Compound  System  Functional  Remark  Result
AlI4 adsorbed on Al-terminated Al3Ta(110)  -  rev-vdW-DF2  a bond is so stretched that an adsorbate may be little more than its pieces; some starts fell apart, so it may be short-lived  minimum bond length from adsorbed-species aluminum to surface tantalum 2.72 Å; shortest Al_ads–Al_surf distance 3.00 Å; minimum bond length from adsorbed-species iodine to surface aluminum 2.86 Å; intramolecular Al–I bond length of the adsorbed species 2.63 Å
AlEt3 adsorbed on bare θ-TaN(0001), ending in Ta  undissociated, 1.12 molecules/nm²  r2SCAN+rVV10  the surface is metastable, as it has a lower form  min. d(Al–Ta), adsorbate Al to surface Ta 2.76 Å; min. d(C–Ta), adsorbate C to surface Ta 2.60 Å; min. d(H–Ta), adsorbate H to surface Ta 2.09 Å; largest Al-C bond length change upon adsorption 0.060 Å; largest C-H bond length change upon adsorption 0.053 Å